Calculated properties

r2SCAN+rVV10 gives the band of the Hf-O stretch of OH bonded to Hf (one mode per cell) at the reacting site after the step O-H* + O-Hf(OH)3* → (O)2Hf(OH)2* + H2O (earlier: HfCl4 binds at O-H and loses Cl as HCl, then H2O replaces the grafted group's Cl with OH, releasing HCl (three times)) on hydroxylated α-Al2O3(0001), with 15.3 bridging OH per nm² (1.4 nm² cell) (remark: the product may have lower forms) a mean length of the stretching bonds of 1.967 Å, a Cartesian force constant between the bond's two atoms (along the bond) of 19.2 eV/Å² and a share of the named motion in the band of 66 %.